{"formula": "monoclinic zirconium dioxide", "case": "H interstitial next to a Cl-for-O substitution, charge -1, spin 1/2, on the O site with 3 Zr at a mean 2.09 Å, about C1 symmetry, nucleus: Zr with 7 O at 2.05 to 2.34 Å and 1 Cl at 3.28 Å, 4.02 Å from the atom with the most spin", "xc": "r2SCAN on HSE06 geometries", "remark": "not checked against measurements; the sign means little, as η is near 1", "quadrupole coupling eQVzz/h of ⁹¹Zr [MHz]": -28.0}